Simulation summary

Calculations on Cs2 Hf1 O3 (Cmce) with HSE06 yield a calculated E$_g$ (direct) of 4.79 eV, a mass density of 5.40 g/cm^3 and an energy above the convex hull of competing phases of 58 meV per atom.

With VASP (HSE06 on PBE+U geometries), we obtain for Ga$_{22}$In$_{14}$N$_{36}$:Be (15 nm thick) an energy of the defect level above the VB edge of 0.8458 eV, an electron capture barrier ΔE$_b$ of 0.129 eV and a log₁₀ of the Shockley-Read-Hall (SRH) carrier lifetime of -9.08 s.

With HSE06, we obtain for Ag9 Ga1 S4 Te2 (P2$_1$3) a calculated E$_g$ (direct) of 1.05 eV.

With HSE06 with charge correction, and PBE+U band edges corrected to HSE06, we obtain for barium in Al$_4$Ga$_{26}$In$_6$N$_{36}$ an energy of the defect level above the VB edge of 1.141 eV.

Calculations on a crystal of GeO$_2$ with aluminum doping of 10^15.2 per cm³, thermally annealed at 950 °C following 950 °C growth at anion share 1 under hydrogen at 10^0 bar with VASP (PBEsol) (remark: hydrogen from H2 or its compound with the anion, whichever gives it the lower chemical potential) yield an E$_F$ at room temperature of 0.263 eV, an acceptor ionization energy E$_A$ of 0.112 eV and a chemical potential excess over saturation of -2.10 eV.

With PET-MAD, we obtain for the (10-11) surface of ScNi3Ru3P4 (P-6m2) a transition-state energy E$_{TS}$ for dissociative adsorption of CO (ML force field for both relaxation and energies) of -0.77 eV, a MLIP molecular adsorption energy of CO (MLIP-relaxed structures) of -2.32 eV and a MLIP energy of adjacent coadsorbed CO fragments (MLIP-relaxed structures) of -1.57 eV.

With r2SCAN, we obtain for Gd1 Pt2 Sr1 (Pmmn) (remark: the magnetic order is undecided) a maximum local magnetic moment of 7.03 μ_B, a J$_s$ of 0.00 T, a magnitude of the spin polarisation of the Fermi-level density of states of 0.0 % and an energy by which FM order is favored over the best competing order of -2 meV per magnetic atom.

Calculations on lithium titanium oxyphosphate (LiTiO(PO$_4$)) (P2$_1$/c) with r2SCAN yield an ion-clamped dielectric constant (r²SCAN) of 3.80.

With r2SCAN, we obtain for nickel monoarsenide (NiAs) (I4/mmm) a magnetization M of 0.0 Bohr magnetons per atom.

With HSE06, we obtain for Cs1 Cu1 F6 Sn1 (I$\bar{4}$m2) a calculated E$_g$ (direct) of 2.85 eV.

Calculations on Bi4 O11 V2 (Cm) with r2SCAN yield a magnetization M of 0.0 Bohr magnetons per atom.

Calculations on LaSCl (R-3m) with r2SCAN+rVV10 yield a formation energy from the elements of -2.7 eV atom⁻¹.

With PBEsol, we obtain for diamond (111) with mixed Cl/F/H termination (1/3 ML each) under +1.5% strain a ΔE of the grafting reaction of 0.827 eV per site.

With Quantum ESPRESSO (B86bPBE-XDM), we obtain for CBr$_2$(CN)$_2$ a U$_{latt}$ of 59.5 kJ mol⁻¹ and a molar vol. of 89.0 cm³/mol.

Calculations on beta-zirconium nitride bromide with r2SCAN+D4 yield a magnetization M of 0.0 Bohr magnetons per atom.

With HSE (33% exact exchange) defect energies in mass action, we obtain for ZnTe doped to 10^20 cm⁻³ with arsenic and grown at 1000 °C with the anion chemical potential a fraction 0.4 of the way from the anion-poor to the anion-rich limit a log10 hole carrier concentration (cm-3) of 19.98, a log10(compensating charge concentration [cm^-3]) of 18.38 and a chemical potential excess over saturation of 0.241 eV.